First-principles data

r²SCAN+rVV10 run on SnHf₂PbSe₂S₄ (space group P2₁/c) finished: calculated band gap = 1.1 eV
HSE06 with spin-orbit coupling run on CdAg₂GeSe₄ (space group Pc) finished: calculated band gap = 1.2 eV
HSE06 run on K₃DySc₂O₆ (potassium dysprosium scandium oxide) (space group I4̄2d) (remark: 4f levels left out) finished: calculated band gap = 4.9 eV
HSE06 run on ZrHfO₂S₂ (space group P2₁) finished: calculated band gap = 3.6 eV